DFT results

formula  system  functional  remark  result
β-phase Si3N4(0001) with 6.0 NH2 and 6.0 NH per square nanometre and CO2 adsorbed on it  coverage 0.67 per nm², intact  ωB97M-V//r²SCAN+rVV10  not checked against measurements  adsorption energy (negative if bound) -0.28 eV
atomic N adsorbed on bare monoclinic ZrO2(-111)  coverage 0.75 per nm²  RPBE-D3//r²SCAN+rVV10  not checked against measurements; a bond of the surface opens  adsorption energy (negative if bound) -2.25 eV; adsorption energy (against half a free N2 molecule) 2.80 eV
tBuCOOH adsorbed on bare Cu2O(111)  coverage 0.81 per nm², intact  RPBE-D3//r²SCAN+rVV10  -  adsorption energy (negative if bound) -1.52 eV
Ti(CH3CH(CH3)O)4 adsorbed on Si-terminated C54-TiSi2(111) precovered with 17.6 Ti per nm²  1.82 nm² cell  optB88-vdW//rev-vdW-DF2  the same calculation in rev-vdW-DF2 missed its lab check on clean surfaces; an adsorbed state may be short-lived  adsorption energy (negative if bound) -5.58 eV; change in adsorption energy from the clean surface (positive if weaker) -3.52 eV
AsH3/α-Al2O3(0001) adsorption system, fluorinated surface with 15.3 bridging fluorine atoms/nm²  coverage 0.73 per nm², intact  RPBE-D3//r²SCAN+rVV10  not checked against measurements  adsorption energy (negative if bound) -0.19 eV
CH3OH adsorbate on the silicon-terminated (112) face of tetragonal-phase WSi2  -  rev-vdW-DF2  this method missed its lab check  adsorption energy (negative if bound) -0.72 eV; formation energy (against CH4(g), H2O(g) and H2(g)) 0.46 eV
NH3 adsorbed on Mo(110) precovered with 12.5 NH per nm²  1.12 nm² cell  r²SCAN+rVV10//rev-vdW-DF2  the same calculation in rev-vdW-DF2 missed its lab check on clean surfaces  adsorption energy (negative if bound) -0.65 eV; change in adsorption energy from the clean surface (positive if weaker) 0.56 eV
SiH2I2 on clean anatase TiO2(101)  coverage 0.86 per nm², intact  rev-vdW-DF2//r²SCAN+rVV10  not checked against measurements; at best metastable, as a reacted form is lower in r2SCAN+rVV10  adsorption energy (negative if bound) -0.73 eV
acetic acid adsorbed on bare Ge(100), with buckled dimers (p(2×2))  coverage 0.78 per nm², intact  RPA@PBEsol//r²SCAN+rVV10  this method missed its lab check  adsorption energy (negative if bound) -0.73 eV
HF(ads) on bare β-phase Mo2N(001)  coverage 0.69 per nm², intact  vdW-DF2  the same calculation in r2SCAN+rVV10 missed its lab check; the surface is metastable, as it has a lower form  adsorption energy (negative if bound) -0.34 eV
CH2NH(ads) on TiN(100) with N/Ti termination  -  rev-vdW-DF2  this method missed its lab check  adsorption energy (negative if bound) -1.04 eV; formation energy (against CH4(g), NH3(g) and H2(g)) 1.37 eV
CoCp(CO)2 adsorbed on fluorinated monoclinic HfO2(-111), with 18.3 F per nm²  coverage 0.76 per nm², intact  RPBE-D3//r²SCAN+rVV10  not checked against measurements; the surface is metastable, as it has a lower form; a bond of the surface opens  adsorption energy (negative if bound) -0.52 eV
AlH2F adsorbed on Rh(111)  -  r²SCAN+rVV10//rev-vdW-DF2  the same calculation in rev-vdW-DF2 missed its lab check; a bond is so stretched that an adsorbate may be little more than its pieces; the slab's lower magnetic state isn't used  adsorption energy (negative if bound) -4.12 eV; formation energy (against Al(s), HF(g) and H2(g)) -4.44 eV
atomic Cl adsorbate/Cu(111) system  -  rev-vdW-DF2  this method missed its lab check  adsorption energy (negative if bound) -3.38 eV; formation energy (against HCl(g) and H2(g)) -1.11 eV
SiH4 on alpha-cristobalite SiO2(101) bearing 4.9 surface OCH3 groups per nm²  coverage 0.61 per nm², intact  r²SCAN+rVV10  not checked against measurements  adsorption energy (negative if bound) -0.25 eV
AlH2F(ads) on W(110)  -  optB88-vdW//rev-vdW-DF2  the same calculation in rev-vdW-DF2 missed its lab check; some starts fell apart, so it may be short-lived  adsorption energy (negative if bound) -3.17 eV; formation energy (against Al(s), HF(g) and H2(g)) -3.84 eV
HfCl4 on Si0.5Ge0.5(100)-(2×1):H, one H on every dimer atom  coverage 0.82 per nm², intact  ωB97M-V//r²SCAN+rVV10  not checked against measurements; one random arrangement of the alloy  adsorption energy (negative if bound) -0.63 eV
H2(ads) on CoAl(110) with Al/Co termination  -  RPBE//rev-vdW-DF2  the same calculation in rev-vdW-DF2 missed its lab check; some starts fell apart, so it may be short-lived  adsorption energy (negative if bound) 0.00 eV
H2S adsorbed on fluorinated bixbyite Y2O3(111), with 9.3 F per nm²  coverage 0.52 per nm², intact  rev-vdW-DF2//r²SCAN+rVV10  not checked against measurements; one of several forms of this termination; at best metastable, as a reacted form is lower in r2SCAN+rVV10  adsorption energy (negative if bound) -0.46 eV
AlH3(N(CH3)3) adsorbed on Al/Ni-terminated NiAl(110) precovered with 2.4 acac per nm²  1.64 nm² cell, acac: acetylacetonate  r²SCAN+rVV10//rev-vdW-DF2  the same calculation in rev-vdW-DF2 missed its lab check on clean surfaces  adsorption energy (negative if bound) -2.17 eV
Al(N(CH3)2)2(EtCp) adsorbed on Al/Ir-terminated IrAl(110)  -  r²SCAN+rVV10//rev-vdW-DF2  the same calculation in rev-vdW-DF2 missed its lab check  adsorption energy (negative if bound) -4.18 eV; formation energy (against Al(s), CH4(g), NH3(g) and H2(g)) 7.52 eV
CO2(ads) on Al3Sc(111) with Al/Sc termination  -  r²SCAN+rVV10//rev-vdW-DF2  the same calculation in rev-vdW-DF2 missed its lab check  adsorption energy (negative if bound) -1.32 eV; formation energy (against H2O(g), CH4(g) and H2(g)) 1.00 eV
RhF6(ads) on RhAl(110) with Al/Rh termination  -  r²SCAN+rVV10//rev-vdW-DF2  the same calculation in rev-vdW-DF2 missed its lab check; some starts fell apart, so it may be short-lived  adsorption energy (negative if bound) -6.00 eV; formation energy (against Rh(s), HF(g) and H2(g)) 1.31 eV
O2(ads) on Ir(211)  -  RPBE//rev-vdW-DF2  the same calculation in rev-vdW-DF2 missed its lab check  adsorption energy (negative if bound) -1.97 eV; formation energy (against H2O(g) and H2(g)) 2.75 eV
Al(CH3)3 adsorbed on Al-terminated RuAl(100) precovered with 1.2 (EtCp) per nm²  1.61 nm² cell  optB88-vdW//rev-vdW-DF2  the same calculation in rev-vdW-DF2 missed its lab check on clean surfaces; the search may have missed a lower arrangement of the layer  adsorption energy (negative if bound) -1.48 eV
C2H2 bound to the silicon-terminated (10-11) face of hexagonal-phase MoSi2  -  RPBE//rev-vdW-DF2  the same calculation in rev-vdW-DF2 missed its lab check  adsorption energy (negative if bound) -2.07 eV; formation energy (against CH4(g) and H2(g)) 2.47 eV
cyclo[CH2CH2CH2CH2CH2CH2CH2CH2] adsorbed on Si-terminated IrSi(011) (axes b < a < c)  -  RPBE//rev-vdW-DF2  the same calculation in rev-vdW-DF2 missed its lab check  adsorption energy (negative if bound) 0.38 eV; formation energy (against CH4(g) and H2(g)) 7.18 eV
hexafluoroacetylacetone (enol) adsorbed on hydroxylated wurtzite ZnO(10-10), with 3.0 terminal OH, 3.0 bridging OH and 3.0 H2O per nm²  coverage 0.75 per nm², intact  ωB97M-V//r²SCAN+rVV10  not checked against measurements; at best metastable, as a reacted form is lower in r2SCAN+rVV10  adsorption energy (negative if bound) -0.72 eV
BuNH2 adsorbed on Si(100)-(2×1), with one Cl on each dimer atom  coverage 0.85 per nm², intact  HSE06-D3//r²SCAN+rVV10  not checked against measurements  adsorption energy (negative if bound) -0.57 eV
HF on the (0001) surface of ruthenium precovered with 11.8 oxygen atoms per nm²  1.02 nm² cell  r²SCAN+rVV10//rev-vdW-DF2  the same calculation in rev-vdW-DF2 missed its lab check on clean surfaces  adsorption energy (negative if bound) -0.27 eV; change in adsorption energy from the clean surface (positive if weaker) 0.05 eV
atomic N/GaAs(110), clean surface  coverage 0.74 per nm²  rev-vdW-DF2//r²SCAN+rVV10  the same calculation in r2SCAN+rVV10 missed its lab check; a bond of the surface opens  adsorption energy (negative if bound) -3.58 eV; adsorption energy (against half a free N2 molecule) 1.58 eV
SiCl3CH3 adsorbed on Si-terminated TiSi(210) (axes b < c < a)  -  RPBE//rev-vdW-DF2  the same calculation in rev-vdW-DF2 missed its lab check  adsorption energy (negative if bound) 0.18 eV; formation energy (against CH4(g), SiH4(g), HCl(g) and H2(g)) -1.78 eV